Simulation summary

## non-crystalline InGaZnO<sub>4</sub>, O atom (bonded to 1 In, 1 Ga and 2 Zn; 3.86 Å from the defect) at interstitial H (charge +1; as a hydroxyl; nearest metals Zn at 2.2 Å, In at 2.6 Å, Ga at 2.7 Å, In at 2.8 Å and Ga at 2.9 Å)
LAK on r2SCAN geometries results
remark: such values missed their lab check; a learned potential made the glass
¹⁷O C_Q: -1.95 MHz

## gas-phase reaction Se(iBu)2 → SeH(iBu) + Me2C=CH2
ωB97M-V//PBE0-D3(BJ) results
remark: not checked against measurements
298 K reaction enthalpy: 74.5 kJ/mol
Gibbs free energy of reaction at 298 K and 1 bar: 18 kJ/mol
Gibbs free energy of reaction at 500 K and 1 bar: -23 kJ/mol
Gibbs free energy of reaction at 700 K and 1 bar: -64 kJ/mol

## wet-etch step in which H<sub>3</sub>PO<sub>4</sub> in water breaks the Si–Si bond of the SiH<sub>3</sub>-SiH<sub>3</sub> model of silicon, 1 M etchant, +3 explicit H2O, direct reaction, no adduct formed
PBE0-D3(BJ)/SMD//B3LYP-D4 results
remark: this method missed its lab check
relative Gibbs energy of the pre-reactive complex (25 °C, separated reactants as zero): 31.6 kJ/mol
Gibbs energy of activation Δ‡G at 25 °C referenced to the separated reactants (Si–O bond making, Si–Si bond breaking, 2 hydrogen transfers): 129.9 kJ/mol
G(product complex) − G(separated reactants) at 25 °C: -34.5 kJ/mol

## IrSi in Pnma, randomly placed Ir atoms on Si sites, 12.0 per 100 lattice sites, or 24% of the Si sites, atoms at rest, averaged over directions
PBEsol + Kubo-Greenwood results
remark: not checked against measurements; part may come from the host's own distortion; many defects may have changed form on relaxing; a cell changed shape, which a film might not allow
residual resistivity ρ<sub>0</sub>: 202 μΩ·cm
specific residual resistivity of the defects ρ<sub>0</sub>/c: 17 μΩ cm per % of sites

## LaScO<sub>3</sub> in its perovskite form, film orientation: (001), biaxial strain: +1%, space group: P21/m, axes: pseudocubic with a ≤ b, single domain, fixed strain, 0 K
r2SCAN+rVV10 with PBEsol's Born charges and ε∞ results
remark: not checked against measurements
ΔD/(ε<sub>0</sub> ΔE) normal to the film between E = ±1 MV/cm: 28.7
out-of-plane polarization change ΔP<sub>⊥</sub> under an applied field of 1 MV/cm: 2.45 μC cm⁻²
out-of-plane W<sub>st</sub> at 1 MV/cm: 1.22 J/cm³

## non-crystalline In-Ga oxide of metal composition In:Ga = 3:1, O atom (bonded to 3 In; 2.85 Å from the defect) at interstitial H (charge -1; as H on metal; nearest metals In at 1.8 Å, In at 2.0 Å, Ga at 2.8 Å, In at 3.0 Å and Ga at 3.1 Å)
r²SCAN results
remark: not checked against measurements; a learned potential made the glass; usually not the lowest form at this charge; without the cell's charged background, about 0.2 eV higher per unit of positive charge; with the core hole its sign may differ
initial-state ΔBE(O 1s) vs. the O mean in the defect-free film: -0.15 eV
initial-state oxygen 1s core-electron binding energy minus that of the same atom without the defect: -0.13 eV

## one Ag atom on free-standing monolayer 1H-WSe2 with two Se vacancies, one in each face and as close as they can be, where it lands
r2SCAN+rVV10 results
remark: this method missed its lab check
d<sub>⊥</sub> from the sheet mid-plane: 2.26 Å

## monoclinic Ga<sub>2</sub>O<sub>3</sub>, Vac<sub>O</sub>-Vac<sub>O</sub>, lowest-energy configuration for each charge state
r²SCAN results
remark: its two charges lie on unlike sites or axes; not checked against measurements
transition level (+2/0) above E<sub>v</sub>: 2.02 eV
pressure coefficient of the (+2/0) transition level relative to the valence band maximum: -15 meV/GPa
shift per unit pressure of the (+2/0) trap depth measured from the conduction band edge, E<sub>C</sub> − E<sub>T</sub>: 60 meV/GPa